Computed values

crystal & functional & remark & length of the breaking W-Cl bond in the transition state [Å] & transition-state Cl–Al distance for the bond being formed [Å] & magnitude of the imaginary frequency at the transition state in the rigid-slab approximation [cm-1] & net adsorbate charge at the transition state from Bader analysis [e] & zero-point energy correction to the forward activation energy [eV] \\
\hline
WO$_2$Cl$_2$* + Al* → WO$_2$Cl* + AlCl* on W(110) & rev-vdW-DF2 & the barrier may be too low, as DFT didn't follow the whole path & 4.16 & 2.50 & 73 & -1.17 & -0.01 \\